When zircon-type yttrium arsenate (I4_1/amd, #141) (on the r2SCAN structure) is calculated with HISS, the calculated minimum direct band gap is 7.22 eV. When TbN (Fm-3m) is calculated with vdW-DF3-opt2 (remark: 4f levels left out), the calculated E_gap is 0.00 eV.